DFT results

Calculations on an O atom (bonded to 2 In and 1 Ga; 3.34 Å from the defect) at interstitial H (charge -1; as a hydroxyl; nearest metals Ga at 2.7 Å, Ga at 2.7 Å, In at 2.8 Å, In at 2.8 Å and Ga at 3.2 Å) in a-InGaO (In:Ga = 3:1) with DFT (r2SCAN) (remark: not checked against measurements; a learned potential made the glass; metals trap two of the electrons, and in HSE06 such forms are almost never as stable as charge +1; includes a lasting rearrangement of the glass; without the cell's charged background, about 0.2 eV higher per unit of positive charge; with the core hole its sign may differ) yield an initial-state O 1s binding-energy shift (relative to its element's mean in the defect-free film) of 0.20 eV and an initial-state O 1s binding-energy shift (relative to the same atom without the defect) of 0.20 eV.
Calculations on an O atom (bonded to 1 In and 2 Ga; 3.43 Å from the defect) at an O vacancy (charge +2; the missing O was bonded to 1 In and 2 Ga; nearest metals Ga at 1.7 Å, Ga at 1.8 Å, In at 2.1 Å, Ga at 2.9 Å and Ga at 3.2 Å) in a-InGaO (In:Ga = 1:1) with DFT (r2SCAN) (remark: not checked against measurements; a learned potential made the glass; includes a lasting rearrangement of the glass; without the cell's charged background, about 0.2 eV higher per unit of positive charge; with the core hole its sign may differ) yield an initial-state O 1s binding-energy shift (relative to its element's mean in the defect-free film) of 0.02 eV and an initial-state O 1s binding-energy shift (relative to the same atom without the defect) of -0.39 eV.
With DFT (r2SCAN), we obtain for an O atom (bonded to 1 In and 3 Zn; 3.05 Å from the defect) at interstitial H (charge -1; as a hydroxyl; nearest metals Zn at 2.3 Å, Zn at 2.5 Å, Zn at 2.7 Å, In at 2.7 Å and In at 2.7 Å) in a-InZnO (In:Zn = 1:3) (remark: not checked against measurements; a learned potential made the glass; it may ionize in a larger cell; metals trap two of the electrons, and in HSE06 such forms are almost never as stable as charge +1; without the cell's charged background, about 0.2 eV higher per unit of positive charge; with the core hole its sign may differ) an initial-state O 1s binding-energy shift (relative to its element's mean in the defect-free film) of -0.33 eV and an initial-state O 1s binding-energy shift (relative to the same atom without the defect) of 0.00 eV.
With DFT (r2SCAN), we obtain for an O atom (bonded to 2 In, 1 Ga and 1 Zn; 2.55 Å from the defect) at an O vacancy (charge +2; the missing O was bonded to 4 In; nearest metals In at 2.0 Å, In at 2.6 Å, In at 2.6 Å, In at 2.7 Å and In at 3.6 Å) in amorphous oxide with a metal composition of In:Ga:Zn = 4:1:1 (remark: not checked against measurements; a learned potential made the glass; includes a lasting rearrangement of the glass; without the cell's charged background, about 0.2 eV higher per unit of positive charge; with the core hole its sign may differ) an initial-state O 1s binding-energy shift (relative to its element's mean in the defect-free film) of 0.80 eV and an initial-state O 1s binding-energy shift (relative to the same atom without the defect) of 0.00 eV.
With DFT (r2SCAN), we obtain for an O atom (bonded to 1 In, 1 Ga and 1 Zn; 3.95 Å from the defect) at an O vacancy holding one H (charge -1; as H on metal; the missing O was bonded to 2 In and 2 Zn; nearest metals In at 2.2 Å, In at 2.3 Å, Zn at 2.4 Å, Ga at 2.9 Å and Zn at 3.0 Å) in amorphous oxide with a metal composition of In:Ga:Zn = 2:1:3 (remark: not checked against measurements; a learned potential made the glass; it may ionize in a larger cell; metals trap two of the electrons, and in HSE06 such forms are almost never as stable as charge +1; without the cell's charged background, about 0.2 eV higher per unit of positive charge; with the core hole its sign may differ) an initial-state O 1s binding-energy shift (relative to its element's mean in the defect-free film) of 0.07 eV and an initial-state O 1s binding-energy shift (relative to the same atom without the defect) of 0.02 eV.
Calculations on an O atom (bonded to 1 In and 3 Zn; 3.10 Å from the defect) at interstitial H (charge -1; as a hydroxyl; nearest metals In at 2.6 Å, In at 2.6 Å, Zn at 2.8 Å, In at 2.9 Å and Zn at 3.1 Å) in amorphous oxide with a metal composition of In:Ga:Zn = 2:1:2 with DFT (r2SCAN) (remark: not checked against measurements; a learned potential made the glass; it may ionize in a larger cell; metals trap two of the electrons, and in HSE06 such forms are almost never as stable as charge +1; without the cell's charged background, about 0.2 eV higher per unit of positive charge; with the core hole its sign may differ) yield an initial-state O 1s binding-energy shift (relative to its element's mean in the defect-free film) of -0.25 eV and an initial-state O 1s binding-energy shift (relative to the same atom without the defect) of 0.03 eV.
Calculations on an O atom (bonded to 2 In and 1 Ga; 2.55 Å from the defect) at an O vacancy (charge 0; the missing O was bonded to 2 In and 2 Ga; nearest metals In at 1.7 Å, Ga at 1.7 Å, In at 2.1 Å, Ga at 2.9 Å and Ga at 3.6 Å) in a-InGaO (In:Ga = 2:1) with DFT (r2SCAN) (remark: not checked against measurements; a learned potential made the glass; includes a lasting rearrangement of the glass; with the core hole its sign may differ) yield an initial-state O 1s binding-energy shift (relative to its element's mean in the defect-free film) of -0.27 eV and an initial-state O 1s binding-energy shift (relative to the same atom without the defect) of -0.15 eV.
Calculations on an O atom (bonded to 2 Ga and 1 Zn; 3.60 Å from the defect) at an O vacancy (charge 0; the missing O was bonded to 1 Ga and 3 Zn; nearest metals Zn at 1.2 Å, Ga at 1.4 Å, Zn at 3.0 Å, Zn at 3.2 Å and Ga at 3.2 Å) in amorphous oxide with a metal composition of In:Ga:Zn = 1:3:2 with DFT (r2SCAN) (remark: not checked against measurements; a learned potential made the glass; includes a lasting rearrangement of the glass; with the core hole its sign may differ) yield an initial-state O 1s binding-energy shift (relative to its element's mean in the defect-free film) of 0.15 eV and an initial-state O 1s binding-energy shift (relative to the same atom without the defect) of -0.06 eV.
Calculations on an O atom (bonded to 3 In and 1 Zn; 3.48 Å from the defect) at an O vacancy holding one H (charge +1; as H on metal; the missing O was bonded to 3 In; nearest metals In at 2.0 Å, In at 2.3 Å, In at 3.4 Å, In at 3.6 Å and In at 3.8 Å) in a-InZnO (In:Zn = 2:1) with DFT (r2SCAN) (remark: not checked against measurements; a learned potential made the glass; without the cell's charged background, about 0.2 eV higher per unit of positive charge; with the core hole its sign may differ) yield an initial-state O 1s binding-energy shift (relative to its element's mean in the defect-free film) of 0.50 eV and an initial-state O 1s binding-energy shift (relative to the same atom without the defect) of 0.10 eV.
Calculations on an O atom (bonded to 1 In and 2 Ga; 2.93 Å from the defect) at an O vacancy holding two H (charge +2; as one H on metal and a hydroxyl; the missing O was bonded to 1 In and 2 Ga; nearest metals Ga at 1.9 Å, In at 2.2 Å, Ga at 2.5 Å, Ga at 2.8 Å and Ga at 3.6 Å) in a-InGaO (In:Ga = 1:2) with DFT (r2SCAN) (remark: not checked against measurements; a learned potential made the glass; without the cell's charged background, about 0.2 eV higher per unit of positive charge; with the core hole its sign may differ) yield an initial-state O 1s binding-energy shift (relative to its element's mean in the defect-free film) of 0.41 eV and an initial-state O 1s binding-energy shift (relative to the same atom without the defect) of 0.09 eV.
With DFT (r2SCAN), we obtain for an O atom (bonded to 1 In and 2 Ga; 3.68 Å from the defect) at an O vacancy with one H 2.1 Å away (charge -1; as H on metal; the missing O was bonded to 1 Ga and 3 Zn; the metals nearest to the vacant site are Ga at 1.7 Å, Zn at 1.8 Å, Zn at 2.0 Å, Zn at 2.6 Å and Zn at 2.7 Å) in InGaZnO<sub>4</sub> quenched into the amorphous state at 270 K ps⁻¹ (remark: not checked against measurements; a learned potential made the glass; it may ionize in a larger cell; metals trap two of the electrons, and in HSE06 such forms are almost never as stable as charge +1; includes a lasting rearrangement of the glass; without the cell's charged background, about 0.2 eV higher per unit of positive charge; with the core hole its sign may differ) an initial-state O 1s binding-energy shift (relative to its element's mean in the defect-free film) of -0.38 eV and an initial-state O 1s binding-energy shift (relative to the same atom without the defect) of -0.01 eV.
With DFT (r2SCAN), we obtain for an O atom (bonded to 4 In; 3.72 Å from the defect) at an O vacancy holding one H (charge +1; as H on metal; the missing O was bonded to 3 In and 1 Zn; nearest metals In at 2.1 Å, In at 2.2 Å, In at 2.6 Å, Zn at 3.3 Å and In at 3.4 Å) in amorphous In-Zn oxide (In:Zn = 5:1) (remark: not checked against measurements; a learned potential made the glass; without the cell's charged background, about 0.2 eV higher per unit of positive charge; with the core hole its sign may differ) an initial-state O 1s binding-energy shift (relative to its element's mean in the defect-free film) of 0.06 eV and an initial-state O 1s binding-energy shift (relative to the same atom without the defect) of 0.09 eV.